Task: estimate the PBEsol result for a neutral Al vacancy defect in AlAs (aluminum arsenide) [Pa-3] (supercell of 32 atoms, under aluminum-rich conditions).
Answer: formation enthalpy 2.70 eV

Q: What does PET-OMat-S (machine-learned potential) give for a neutral Mo-on-W antisite defect in ordered W0.5Mo0.5Si2 [Cmme] (pure-element reservoirs, 36-atom supercell)?
A: The formation enthalpy is -0.48 eV.

Task: estimate the SevenNet-l3i5 (machine-learned potential) result for a neutral Sn-on-Ga antisite defect in ordered MnGa0.5Al0.5Sn [P4mm] (pure-element reservoirs, 24-atom supercell).
Answer: formation enthalpy 0.58 eV

Task: estimate the PET-OMat-S (machine-learned potential) result for a neutral Ba vacancy defect in tetragonal barium titanate (pure-element reservoirs, 40-atom supercell).
Answer: formation enthalpy 7.93 eV

Q: What does PBEsol give for a neutral O vacancy (site 2 of 3) in GeSi3O8 [Cmmm] (24-atom cell, from the pure elements)?
A: The formation enthalpy is 5.34 eV.

Task: estimate the PET-OMAD-S (machine-learned potential) result for a neutral Pb self-interstitial in Pb6SnSe7 [I4/mmm] (pure-element reservoirs, 28-atom supercell).
Answer: formation enthalpy 2.36 eV

Task: estimate the MACE-MPA-0 (machine-learned potential) result for a neutral O vacancy in La2O2Se [P-3m1] (30-atom cell, from the pure elements).
Answer: formation enthalpy 6.32 eV

Task: estimate the r2SCAN result for a neutral Si self-interstitial in 6R-calcium disilicide (supercell of 24 atoms, under silicon-rich conditions).
Answer: formation enthalpy 2.55 eV

Q: What does SCAN give for a neutral N self-interstitial in ordered Hf0.2Zr0.8N [I4/m] (pure-element reservoirs, 30-atom supercell) (remark: doubtful: it includes the strain energy of another functional's geometry)?
A: The formation enthalpy is 2.23 eV.

Task: estimate the LDA result for a neutral Si self-interstitial in PbSi4C5 [I-4] (pure-element reservoirs, 30-atom supercell) (remark: doubtful: it includes the strain energy of another functional's geometry).
Answer: formation enthalpy 7.24 eV

Q: What does r2SCAN give for a neutral Sc vacancy (site 2 of 3) in Sc5In2N7 [C2/m] (42-atom cell, from the pure elements) (remark: doubtful)?
A: The formation enthalpy is 9.87 eV.

Q: What does MACE-MPA-0 (machine-learned potential) give for a neutral Ti self-interstitial in ordered Hf0.25Ti0.25Zr0.5O2 [C222] (pure-element reservoirs, 36-atom supercell)?
A: The formation enthalpy is 0.35 eV.

Q: What does PET-OMAD-S (machine-learned potential) give for a neutral N vacancy defect in TiHfCN [P4/mmm] (biaxially strained by +0.5% in the (001) plane (ordered-cell indices), supercell of 32 atoms, chemical potentials of the pure elements)?
A: The formation enthalpy is 4.05 eV.

Task: estimate the PW91 result for a neutral In vacancy defect (4-fold site) in a sheet of ZnIn2S4 (zinc indium sulfide) (pure-element reservoirs, 28-atom supercell).
Answer: formation enthalpy 3.29 eV

Q: What does PBE+D4 give for a neutral O self-interstitial in alpha-NaFeO2-type sodium indate [R-3m] (biaxially strained by +2.4% in the (0001) plane (ordered-cell indices), supercell of 28 atoms, chemical potentials of the pure elements) (remark: doubtful: it includes the strain energy of another functional's geometry)?
A: The formation enthalpy is 1.05 eV.

Task: estimate the MACE-MPA-0 (machine-learned potential) result for a neutral Cu-on-Al antisite defect (next to 8 Al, 1 Cu and 5 Ni) in Ni2CuAl3 [P4mm] (pure-element reservoirs, 24-atom supercell).
Answer: formation enthalpy 0.52 eV